Simulation summary

Crystal & System & Theory & Remark & Number of free carriers per dopant in the host's bands \\
\hline
bulk AlN (P63mc) in which germanium occupies 2.78% of the aluminum positions (impurity density 1.3×10²¹ cm⁻³) & neutral dopants arranged periodically, fixed undoped r2SCAN cell, without spin-orbit interaction & HSE06 on r2SCAN geometries & not checked against measurements; one dopant per cell can't show mixed charge states & 0.00 \\
Y-doped InAs (F-43m, 5.6×10²⁰ cm⁻³, 3.12% of In sites substituted) & regular array of uncharged dopant atoms, r2SCAN+rVV10-optimized cell of the undoped host, spin-orbit effects omitted & LAK on r2SCAN geometries & not checked against measurements & 0.00 \\
O-doped SiGe (F-43m, 7.3×10²⁰ cm⁻³, 3.12% of Si sites substituted) & ordered alloy host, periodically repeated neutral impurities of 3m point symmetry, r2SCAN lattice of the dopant-free host, spin-orbit coupling not included & TASK on r2SCAN geometries & not checked against measurements; another form is close in energy, and other methods may prefer it; one dopant per cell can't show mixed charge states & 0.00 \\
4H-SiC (space group P6₃mc) in which Cd replaces 6.25% of the C atoms (3.0×10²¹ cm⁻³) & periodically repeated neutral dopants, h site coordinated by 4 Si, r2SCAN lattice constants of the pristine host, site symmetry 3m, no SOC & HSE06 on r2SCAN geometries & not checked against measurements; the structure may be peculiar to so small a cell; another form is close in energy, and other methods may prefer it; one dopant per cell can't show mixed charge states & 0.00 \\
Zn2SnO4 (P4122) with Hf on 6.25% of the Sn sites (7.7×10²⁰ cm⁻³) & periodic array of neutral dopants, at the undoped r2SCAN lattice, no spin-orbit coupling & TASK on r2SCAN geometries & not checked against measurements & 0.00 \\
α-phase Ga$_2$O$_3$ (space group R-3c) with 6.25% of the Ga atoms replaced by Sb (2.6×10²¹ cm⁻³) & neutral dopants arranged periodically, fixed undoped r2SCAN cell, without spin-orbit interaction & LAK on r2SCAN geometries & not checked against measurements; one dopant per cell can't show mixed charge states & 0.00 \\
ZnO (P63mc) with Pb on 2.78% of the Zn sites (1.2×10²¹ cm⁻³) & periodic array of neutral dopants, at the undoped r2SCAN lattice, no spin-orbit coupling & r2SCAN & not checked against measurements; one dopant per cell can't show mixed charge states & 0.00 \\
α-Ga2O3 (R-3c) with Al on 3.12% of the Ga sites (1.3×10²¹ cm⁻³) & periodic array of neutral dopants, at the undoped r2SCAN lattice, no spin-orbit coupling & r2SCAN & not checked against measurements & 0.00 \\